DFT results

When the (111) coherent twin boundary in indium(III) phosphide (InP) [F-43m, cubic] (a rotation twin, under 3% compressive strain along the plane's normal, counting the work against that constant stress, repeated every 36 Å) is calculated with HSE06 on r²SCAN geometries (remark: not checked against measurements; a shift away from the gap comes only from the repetition), the calculated band-gap shrinkage is -0.018 eV, the VBM shift relative to the perfect crystal is -0.006 eV and the E_CBM − E_CBM(perfect crystal) is 0.012 eV.
When the (111) coherent twin boundary in silicon (Si) [Fd-3m, cubic] (under 3% tensile strain along the plane's normal, counting the work against that constant stress, repeated every 36 Å) is calculated with TASK on r²SCAN geometries (remark: not checked against measurements; a shift away from the gap comes only from the repetition), the calculated band-gap shrinkage is -0.039 eV, the VBM shift relative to the perfect crystal is 0.024 eV and the E_CBM − E_CBM(perfect crystal) is 0.063 eV.
When the intrinsic stacking fault on (111) in CdSe [F-43m] (repeated every 50 Å) is calculated with HSE06 on r²SCAN geometries (remark: a shift away from the gap comes only from the repetition), the calculated band-gap shrinkage is -0.005 eV, the VBM shift relative to the perfect crystal is 0.002 eV and the E_CBM − E_CBM(perfect crystal) is 0.008 eV.
When the I1 stacking fault on (0001) in silicon carbide (SiC) [P6_3mc, hexagonal] (repeated every 48 Å) is calculated with TASK on r²SCAN geometries (remark: not checked against measurements; a shift away from the gap comes only from the repetition), the calculated band-gap shrinkage is -0.036 eV, the VBM shift relative to the perfect crystal is 0.015 eV and the E_CBM − E_CBM(perfect crystal) is 0.051 eV.
We ran TASK on r²SCAN geometries on the four-layer hexagonal inclusion on (111) in cadmium(II) sulfide (CdS) [F-43m, cubic] (both faces together, repeated every 54 Å) (remark: not checked against measurements; a shift away from the gap comes only from the repetition) and found that its calculated band-gap shrinkage is 0.013 eV, its VBM shift relative to the perfect crystal is 0.027 eV and its E_CBM − E_CBM(perfect crystal) is 0.015 eV.
When the (111) coherent twin boundary in zinc telluride (ZnTe) [F-43m, cubic] (a rotation twin, repeated every 36 Å) is calculated with DFT (r2SCAN) (remark: not checked against measurements; a shift away from the gap comes only from the repetition), the calculated band-gap shrinkage is -0.001 eV, the VBM shift relative to the perfect crystal is 0.005 eV and the E_CBM − E_CBM(perfect crystal) is 0.006 eV.
We ran DFT (r2SCAN) on the antiphase boundary with (110) as its boundary plane in gallium antimonide (GaSb) [F-43m, cubic] (under 3% tensile strain along the plane's normal, counting the work against that constant stress, repeated every 32 Å) (remark: not checked against measurements) and found that its calculated band-gap shrinkage is 0.075 eV, its VBM shift relative to the perfect crystal is 0.022 eV and its E_CBM − E_CBM(perfect crystal) is -0.053 eV.
When the intrinsic stacking fault on (111) in C [Fd-3m] (under 3% tensile strain along the plane's normal, counting the work against that constant stress, repeated every 49 Å) is calculated with HSE06 on r²SCAN geometries (remark: not checked against measurements; a shift away from the gap comes only from the repetition), the calculated band-gap shrinkage is -0.021 eV, the VBM shift relative to the perfect crystal is 0.015 eV and the E_CBM − E_CBM(perfect crystal) is 0.037 eV.
We ran TASK on r²SCAN geometries on the antiphase boundary with (110) as its boundary plane in boron nitride (BN) [F-43m, cubic] (after sliding sideways from the ideal structure, under 3% compressive strain along the plane's normal, counting the work against that constant stress, repeated every 28 Å) (remark: not checked against measurements) and found that its calculated band-gap shrinkage is 1.482 eV, its VBM shift relative to the perfect crystal is 1.420 eV and its E_CBM − E_CBM(perfect crystal) is -0.062 eV.
We ran TASK on r²SCAN geometries on the I1 stacking fault on (0001) in zinc(II) oxide (ZnO) [P6_3mc, hexagonal] (under 2% tensile biaxial strain in the plane, repeated every 48 Å) (remark: not checked against measurements) and found that its calculated band-gap shrinkage is 0.057 eV, its VBM shift relative to the perfect crystal is 0.033 eV and its E_CBM − E_CBM(perfect crystal) is -0.024 eV.
When the coherent twin boundary through the cations on (111) in PbSe [Fm-3m] (repeated every 28 Å) is calculated with DFT (r2SCAN) (remark: not checked against measurements; a shift away from the gap comes only from the repetition), the calculated band-gap shrinkage is -0.021 eV, the VBM shift relative to the perfect crystal is -0.045 eV and the E_CBM − E_CBM(perfect crystal) is -0.024 eV.
We ran TASK on r²SCAN geometries on the twin lamella three spacings thick on (111) in BeTe [F-43m] (both faces together, repeated every 59 Å) (remark: not checked against measurements; a shift away from the gap comes only from the repetition) and found that its calculated band-gap shrinkage is -0.019 eV, its VBM shift relative to the perfect crystal is 0.013 eV and its E_CBM − E_CBM(perfect crystal) is 0.032 eV.